a shorted parallel-plate capacitor made of (0001)-oriented WZ Al0.67Sc0.33N and (111)-oriented, titanium-terminated TiN electrodes (8 cation planes thick, ordered alloy with zigzag chains of the rarer cation, rock-salt TiN strained to fit the film, single domain, with Mg in place of all the outermost cations at its top interface) was studied in r2SCAN+rVV10 (remark: not checked against measurements; the electrode is strained by up to 5.6%; an interface reacted; such voltages were far off in lab checks, mostly with the wrong sign), where its built-in potential difference at zero D field (electron SBH, top minus bottom) equals 0.28 V.